| formula | case | theory | bond length Zr–O(phenolic) [Å] | r(Zr–N_ring) [Å] | shortest Zr–O(hydroxide) distance [Å] | longest Zr–O(hydroxide) bond length [Å] | Zr–OH2 bond length [Å] |
|---|---|---|---|---|---|---|---|
| [Zr(C₉H₆NO)(OH)₃(H₂O)] (solvent: water) | distorted octahedral, singlet, ligand bound by 1 phenolic O and 1 ring N; ligand, in any protonation state: 8-hydroxyquinolinate | B3LYP-D4/C-PCM with no outer waters | 2.111 | 2.417 | 2.005 | 2.021 | 2.376 |